First-principles data

| crystal | space group | method | remark | result |
|---|---|---|---|---|
| orthorhombic lanthanum gallium oxide (La$_{3}$GaO$_{6}$) | Cmc2$_{1}$ | HSE | - | calculated lowest direct bandgap 5.65 eV; density ρ 6.15 g/cm³; ΔE vs. competing phases 2 meV/atom |
| rhombohedral GaMg$_{2}$SbO$_{6}$ | R3 | the study of doping limits (r2SCAN, against HSE06's band edges) | - | E$_{C}$ − E$_{F}$ at the n-type doping limit 1.22 eV; p-type pinning level E$_{pin}$ − E$_{VBM}$ 2.31 eV |
| orthorhombic copper magnesium indium sulfide (Cu$_{2}$MgIn$_{2}$S$_{5}$) | C222$_{1}$ | r²SCAN | - | magnetic moment per atom 0.00 Bohr magnetons per atom |
| monoclinic CoHF$_{3}$ | P2$_{1}$/c | r2SCAN+rVV10 | - | maximum on-site magnetic moment 2.60 μ_B; volume magnetization μ$_{0M}$ 0.00 T; energy by which FM order is favored over the best competing order -8 meV per magnetic atom |
| tetragonal Th$_{5}$PSe$_{4}$ | I4/mmm | r2SCAN+rVV10 | 100% if the elements aren't told apart | proportion of the equilibrium particle surface occupied by the dominant facet type 66 % |
| triclinic V$_{16}$Zn$_{15}$SbO$_{48}$ | P1 | r2SCAN+U | - | enthalpy of formation -2.14 eV/atom |
| cubic yttrium indium oxide (Y$_{6}$In$_{2}$O) | Fm$\bar{3}$m | r2SCAN+rVV10 | - | density ρ 5.75 g/cm³; ΔE vs. competing phases 51 meV/atom; energy of cohesion 4.81 eV/atom; density of states at the Fermi energy 0.58 per eV per atom |
| monoclinic Ca-Zn-Ga compound Ca$_{2}$ZnGa$_{3}$ | Cm | r²SCAN | - | shear modulus μ 42 GPa; elastic modulus (E) 101 GPa |